[r²SCAN+rVV10] bare Si(100) in the p(2×2) buckled-dimer reconstruction, Si atom (in I2Si; bonded to 2 I, and to Si of the surface) of reacted SiI4 (split into I2Si (on Si) and 2 × I (on Si)), surface coverage 0.85 nm⁻² (remark: other products may be lower): shortest bond length Si-I = 2.74 Å, longest bond length Si-I = 2.78 Å, bond length Si-Si (to the surface) = 2.44 Å, height above the adsorbate-free surface's top heavy atom = 2.0 Å